Computed values

formula  symmetry  case  theory  remark  ¹⁷⁷Hf isotropic hyperfine parameter a_iso [MHz]  dipolar ¹⁷⁷Hf hyperfine coupling constant T (A∥ = a_iso + 2T) [MHz]
monoclinic HfO2  P21/c  Nb on Hf's site next to interstitial F, charge +1, spin 1/2, about C1 symmetry, nucleus: Hf with 7 O at 2.06 to 2.27 Å and 1 F at 2.23 Å, 2.2 Å from the atom with the most spin  r²SCAN on HSE06 geometries  the isotropic part lacks core polarization  -8.53  1.03
ordered Hf₀.₅Zr₀.₅O₂  Pc, No. 7  La–La defect pair (La_{Hf}–La_{Zr}), polar orthorhombic phase, Hf and Zr in alternate (001) planes, charge -1, spin 1/2, about C1 symmetry, nucleus: Hf with 7 O at 1.99 to 2.23 Å, 2.21 Å from the atom with the most spin  DD-PBE0 on HSE06 geometries  this charge is never the stable one; the defect's images may have set the spin's place; the isotropic part lacks core polarization  -22.7  -0.74
HfSiO4  I41/amd  Al on Si's site next to Si on Hf's site, charge 0, spin 1/2, about C1 symmetry, nucleus: Hf with 8 O at 2.10 to 2.43 Å, 3.54 Å from the atom with the most spin  r²SCAN on HSE06 geometries  a lower, rearranged state exists; the isotropic part lacks core polarization  -9.81  0.42